Simulation summary

crystal & symmetry & functional & remark & effective mass of electrons [m_e] \\
\hline
Al1 Nb1 O6 Sn2 & Pmm2 & r2SCAN meta-GGA & doubtful & 1.00 \\